Computed values

compound	symmetry	case	method	remark	energy of formation [eV/atom]
GeSe10Sn4	C2/m, no. 12	2D slab, layer number N = 1	SevenNet-l3i5 (machine-learned potential)	doubtful: it includes the strain energy of another functional's geometry	-0.3
La5As4Bi	R-3m	-	DFT-PBEsol	-	-1.4
Cl2CrO2Tl	Pmm2, no. 25	2D slab, layer number N = 1	DFT (LDA)	-	-1.3
Y2Zn2Al	P4/mbm	-	DFT-HSE06	doubtful: it includes the strain energy of another functional's geometry	-0.4
HfS3Sn	Pnma, no. 62	-	DFT-r2SCAN	-	-1.3
HgLa2Pd4Zn3	C222, no. 21	-	BEEF-vdW	-	-0.6
MgTiIrPt	I-4m2	-	WC	doubtful: it includes the strain energy of another functional's geometry	-0.8
GeNb4Si3W2	Amm2, no. 38	-	DFT-PBEsol	-	-0.5
FeSc4Zn3	P4/mmm, no. 123	-	MACE-MPA-0 (machine-learned potential)	-	-0.3
AgBiSb2Te4	I4/mmm, no. 139	-	DFT-r2SCAN	-	0.0
AgCa6Pt5	Cmmm, no. 65	-	PET-OMat-S (machine-learned potential)	-	-0.8
LaZn2GaAl	Imm2	-	DFT-r2SCAN	-	-0.5
Ag3Te2	P-421m	-	PET-OMAD-S (machine-learned potential)	-	0.0
AlAu4In3Ti4	Imm2, no. 44	-	DFT-PBEsol	-	-0.4
Ga3Rh4Sc	R-3m, no. 166	-	PET-OMat-S (machine-learned potential)	-	-0.8
Ag2AuIn	I-4m2, no. 119	-	DFT-HSE06	doubtful: it includes the strain energy of another functional's geometry	-0.1
C2FSc4	R-3m, no. 166	-	SevenNet-l3i5 (machine-learned potential)	-	-1.2
LaY3Si4	Cm	-	DFT-HSE06	-	-0.9
Nb4VMo3Cr16	P-43m	-	DFT-PBEsol	-	0.0
Pd5Sc4Y	P4/mmm, no. 123	-	DFT-PBEsol	-	-0.9
In3Pt2Sr	Cmcm, no. 63	-	DFT-PBEsol	-	-0.6
Ti2WCo3Ge3	Amm2	-	DFT (LDA)	doubtful: it includes the strain energy of another functional's geometry	-0.5
Ge4Mo2V3Zr	Amm2, no. 38	-	DFT (LDA)	doubtful: it includes the strain energy of another functional's geometry	-0.3
CIn2Y6	Fm-3m, no. 225	-	optB88-vdW	doubtful: it includes the strain energy of another functional's geometry	-0.5